At the rev-vdW-DF2 level, a single Ir adatom on Si(111):CH3 with every top Si atom bearing one CH3 (no reaction with the surface) (remark: the same calculation in r2SCAN+rVV10 missed its lab check; may include a change of the surface itself; an atom lies within the surface) shows an adsorption energy relative to the isolated gas-phase atom (positive = exothermic) of 5.74 eV. At the rev-vdW-DF2 level, a single Fe atom adsorbed on the pristine β-Si3N4(0001) surface (no reaction with the surface) (remark: the same calculation in r2SCAN+rVV10 missed its lab check; the surface is metastable, as it has a lower form) shows an adsorption energy relative to the isolated gas-phase atom (positive = exothermic) of 4.61 eV.